amorphous InGaZnO4 of low density (5.53 g/cm³), Zn atom (bonded to 4 O at 1.97 to 2.02 Å), defect-free, quenched sample 7
functional: HSE06 on r²SCAN geometries
remark: such values missed their lab check; a learned potential made the glass
quadrupole coupling C_Q of ⁶⁷Zn: 9.7 MHz